Simulation summary

Formula, Space group, Case, Functional, Result
Ca₂CdPSb, "Cmc2₁, orthorhombic", -, r²SCAN, first-shell Ca bond distance (max.) 3.616 angstrom
calcium scandium silver sulfide (Ca₂ScAgS₄), "P2/m, monoclinic", "ε_[100] = -1.2%, uniaxial", HSE06, first-shell Ca bond distance (max.) 2.899 angstrom; mean lateral strain ε_lat 0.334 %
Ba2CaAu, Pmmn, -1.6% biaxial strain in the (100) plane, r²SCAN, first-shell Ca bond distance (max.) 2.953 angstrom; out-of-plane strain normal to (100) 1.425 %
calcium bismuth niobium oxide (Ca₂BiNbO₆), "C2/m, monoclinic", "ε_[010] = -1%, uniaxial", HSE06, first-shell Ca bond distance (max.) 2.414 angstrom; mean lateral strain ε_lat 0.263 %
CaRu₂S₅O, "Cm, monoclinic", "ε_[100] = +2%, uniaxial", r²SCAN, first-shell Ca bond distance (max.) 2.234 angstrom; mean lateral strain ε_lat -0.719 %
Ca-Pt-Ga-Sn compound Ca₂Pt₂GaSn₃, "Cm, monoclinic", under 1.5 GPa pressure, r²SCAN, first-shell Ca bond distance (max.) 3.827 angstrom; volumetric change -2.097 %
calcium manganese sulfide (Ca₂MnS₃), "C2/m, monoclinic", under 4 GPa pressure, GGA-PBEsol, first-shell Ca bond distance (max.) 2.740 angstrom; volumetric change -5.138 %
NaCa2Ga4, Immm, -1.5% biaxial strain in the (100) plane, r²SCAN, first-shell Ca bond distance (max.) 4.083 angstrom; out-of-plane strain normal to (100) 3.648 %